Simulation summary

We ran DFT-r2SCAN on a Ga atom (bonded to 4 O; 2.37 Å from the defect) at an O vacancy holding two H (charge +2; as one H on metal and a hydroxyl; the missing O was bonded to 2 Ga and 2 Zn; nearest metals Ga at 1.9 Å, Zn at 1.9 Å, Ga at 2.4 Å, Zn at 2.5 Å and Zn at 3.3 Å) in amorphous gallium zinc oxide with an atomic Ga:Zn ratio of 2:1 (remark: such values missed their lab check; a learned potential made the glass) and found that its C_Q (e²qQ/h) of ⁷¹Ga is 19.0 MHz and its asymmetry parameter η of the electric field gradient tensor is 0.32.